Calculated properties

crystal & space group & functional & effective DOS N$_{v}$ (T = 300 K) [cm⁻³] & spacing between the uppermost valence band and the next one of like spin [eV] & depth of the opposite-spin valence-band top below the VBM [eV] \\
\hline
C$_{2}$H$_{8}$Cl$_{2}$N$_{4}$NiS$_{2}$ & Cc, monoclinic & r2SCAN+rVV10 & 2.9e+20 & 0.02 & 0.28 \\